Within r2SCAN+rVV10, Ag2MgS4Si (001) (No. 121) is found to have an ionization potential of 5.23 eV.
Cu2PbS4Si (10-10) (No. 154) was studied in r2SCAN, where its ionization potential equals 4.93 eV.
Within r2SCAN, the (110) surface of Bi3InO6 (Cmc21) is found to have an ionization potential of 5.76 eV.
Ca2HfO4 (11-1) (No. 12) was studied in r2SCAN, where its ionization potential equals 4.84 eV.
Within r2SCAN, ordered Cd0.5Zn0.5Te (110) (No. 122) is found to have an ionization potential of 5.48 eV.
The (100) surface of Zn2TaN3 (Cmc21) was studied in r2SCAN+rVV10, where its ionization potential equals 5.80 eV.
Within r2SCAN, yttrium(III) telluride (010) (No. 70) is found to have an ionization potential of 5.25 eV.
Ag2GeS3 (100) (No. 36) was studied in r2SCAN+rVV10, where its ionization potential equals 5.93 eV.
Within r2SCAN+rVV10, Rb2S7Sb4 (10-2) (No. 14) is found to have an ionization potential of 4.47 eV.
Within r2SCAN+rVV10, AlO3Si (10-10) (No. 162) is found to have an ionization potential of 6.10 eV.
Within r2SCAN+rVV10, the (010) surface of NaB3H8 (Pmmn) is found to have an ionization potential of 7.55 eV.
ordered InSb0.5P0.5 (110) (No. 122) was studied in r2SCAN+rVV10, where its ionization potential equals 5.08 eV.
ordered Mg0.5Hg0.5Se (010) (No. 31) was studied in r2SCAN+rVV10, where its ionization potential equals 6.02 eV.
BiGa2Se4 (100) (No. 126) was studied in r2SCAN+rVV10, where its ionization potential equals 6.17 eV.
H2HfTe (0001) (No. 166) was studied in r2SCAN+rVV10, where its ionization potential equals 4.82 eV.
Within r2SCAN+rVV10, the (100) surface of Ag2SiTe2Se (Cmc21) is found to have an ionization potential of 5.24 eV.
Within r2SCAN, the (010) surface of Mg2ZnTe3 (Cc) is found to have an ionization potential of 5.96 eV.
Within r2SCAN, the (010) surface of Cs2Te5 (Cmcm) is found to have an ionization potential of 3.64 eV.
Within r2SCAN, α-boron oxide (01-11) is found to have an ionization potential of 8.48 eV.
BK3P2 (11-1) (No. 15) was studied in r2SCAN, where its ionization potential equals 3.17 eV.
α-lithium aluminum hexahydride (11-20) was studied in r2SCAN+rVV10, where its ionization potential equals 4.77 eV.
Within r2SCAN+rVV10, SbSeSi (001) (No. 52) is found to have an ionization potential of 5.57 eV.
Within r2SCAN, Hf3Ni3Sb4 (110) (No. 220) (spin polarization neglected) is found to have an ionization potential of 4.66 eV.
GaPS2Se2 (100) (No. 5) was studied in r2SCAN+rVV10, where its ionization potential equals 5.99 eV.
CaGeO5Sn (100) (No. 15) was studied in r2SCAN, where its ionization potential equals 6.74 eV.
Within r2SCAN, ordered Mg0.25Hg0.75Te (100) (No. 215) is found to have an ionization potential of 5.51 eV.
Within r2SCAN, the (010) surface of Ga2AlN3 (Imm2) is found to have an ionization potential of 6.04 eV.
Within r2SCAN, GeK2Te4Zn (110) (No. 121) is found to have an ionization potential of 3.30 eV.
Within r2SCAN, bismuth nickel manganese oxide (10-1) (No. 14) is found to have an ionization potential of 5.25 eV.
Within r2SCAN+rVV10, LaS6Y3 (30-1) (No. 11) is found to have an ionization potential of 6.25 eV.
ordered In0.5Ga0.5As0.5P0.5 (11-20) (No. 160) was studied in r2SCAN, where its ionization potential equals 5.29 eV.
Within r2SCAN, IrLa2O6Zn (11-3) (No. 14) is found to have an ionization potential of 4.51 eV.